Computed values

According to ωB97M-V//ωB97X-D3(BJ), gaseous AlHBr (name: bromohydridoaluminium) (remark: not checked against measurements) has a vertical ionization energy of 8.08 eV, a vertical electron affinity of 1.29 eV, an adiabatic electron affinity of 1.77 eV and an anion vertical detachment energy of 2.13 eV.
At the ωB97M-V//ωB97X-D3(BJ) level, gaseous Ru(C2H4) (name: (ethylene)ruthenium) (remark: not checked against measurements) shows a vertical ionization energy of 6.94 eV and an adiabatic ionization energy of 6.72 eV.